DFT results

Compound	Symmetry	Case	Functional	Remark	Shortest Sn nearest-neighbour distance [angstrom]	Maximum first-shell bond length around tin [angstrom]
SnBiS	C2/m	-	r²SCAN+rVV10	-	2.435	2.435
monoclinic C14H14I6Sn	Cc	-	DFT-r2SCAN	-	2.843	2.933
monoclinic Ti3Sn2N5	C2/m	-	DFT-r2SCAN	-	2.110	2.318
monoclinic Cu4ZnHgSn2Se6Te2	Cm	-	DFT-r2SCAN	-	2.571	2.795
monoclinic Ta2SnO6	C2/m	-	DFT-r2SCAN	-	2.469	2.497
rhombohedral Pb4SnSe3Te2	R3m	+1.5% biaxial strain in the (11-20) plane, other dimensions held	DFT-r2SCAN	doubtful: the cells may differ in a second way, such as a distortion that only some of them made, so their differences needn't come from the stated change	2.824	3.421
monoclinic Cu7Sn3	C2/m	-	DFT-r2SCAN	-	2.642	3.079
monoclinic Cd4SnSiO8	P2/m	-	DFT-r2SCAN	-	2.064	2.075
monoclinic WTiSn2Se8	C2/m	-	DFT-r2SCAN	-	2.745	2.749
monoclinic SnAu2SbBi2	Cm	-	DFT-PBEsol	-	2.803	3.479
HfSn3O8	P2	-	DFT-r2SCAN	-	2.026	2.121
monoclinic Sn4GeSiC2	Pm	-	DFT-r2SCAN	-	2.248	2.872
La4SnPbO10	P2/m	-	DFT-HSE06	-	2.060	2.156
monoclinic Mg2CdSn3O6	Cm	-	HSE06+D3	-	2.087	2.195
monoclinic ordered Sn0.5Ge0.5	C2/m	-	DFT-r2SCAN	-	2.653	2.835
hexagonal Ag2PbSnO4	P-6m2	-	DFT-r2SCAN	doubtful	1.946	1.946